With r²SCAN, we obtain for DyIrIn (space group P-62m) an elastic stiffness C11 of 172 GPa, an elastic stiffness C12 of 104 GPa, an elastic stiffness C13 of 100 GPa, an elastic stiffness C33 of 147 GPa and an elastic stiffness C44 of 49.1 GPa. Calculations on AuBi (space group No. 225) with r²SCAN+rVV10 yield an absorption cross section per unit volume of a small sphere in water from 400 to 700 nm of 7.1 μm²/μm³ and an absorption cross section per unit volume of a small sphere in water from 700 to 1350 nm of 2.4 μm²/μm³. Calculations on NaGa(SO₄)₂ (space group No. 12) with r²SCAN yield a conduction-band effective mass of 0.68 m_0. Calculations on CsIn₂TiBr₆ (space group No. 8) with r²SCAN+U+rVV10 yield a Ti–Br nearest-neighbor distance of 2.45 angstrom, an In–Br nearest-neighbor distance of 3.05 angstrom and a Cs–Br nearest-neighbor distance of 3.74 angstrom. With r²SCAN, we obtain for SrZn₄Si₂ (space group No. 65) (remark: metallic, and in good metals electrons carry most of the heat) a B/G of 1.85, a speed of sound (longitudinal) of 4.81 km s⁻¹, a speed of sound (transverse waves) of 2.70 km s⁻¹, an average sound speed v_avg of 3.00 km s⁻¹, a θ_Debye of 343 K and a glass limit of κ_lat of 0.84 W m-1 K-1. With r²SCAN, we obtain for BaCaP4O12 (space group P21/c) a valence-band separation Ev1 − Ev2 of 0.00 eV. With r²SCAN, we obtain for Ba₅Ga₃ (space group No. 140) a log-log slope of magnetic moment versus volume of 4.13 and a bulk modulus B of 17.9 GPa. With HSE, we obtain for BaBi(CO₃)₂ (space group No. 15) a theoretical energy gap including spin-orbit interaction of 0.00 eV. With r²SCAN, we obtain for MgIrPd₂B (space group No. 123) a width of the hyperbolic region of 0.00 eV and a mean imaginary dielectric constant ε₂ due to interband transitions at wavelengths of 800 to 2500 nm of 37. Calculations on Rb₂GeCl₅F (space group No. 107) with r²SCAN+rVV10 yield an electric field gradient Vzz at Rb of 1.63 ×10²¹ V/m², an asymmetry parameter η of the Rb EFG tensor of 0.16, a magnitude of CQ(Rb) of 5.26 MHz, a highest ν_NQR(Rb) of 2.64 MHz, an electric field gradient Vzz at Ge of -3.21 ×10²¹ V/m² and an asymmetry parameter η of the Ge EFG tensor of 0.00. With r²SCAN+SOC, we obtain for HgTeCl (space group C2/m) a magnitude of the valence-band spin splitting of 0.00 meV, a linear spin-splitting coefficient for holes of 0.00 eV Å, a CB spin splitting of 0.00 meV and a conduction-band spin-splitting constant α of 0.00 eV Å. With r²SCAN+rVV10, we obtain for BaLaRh (space group No. 166) an electronic DOS at the Fermi energy of 0.51 per eV per atom.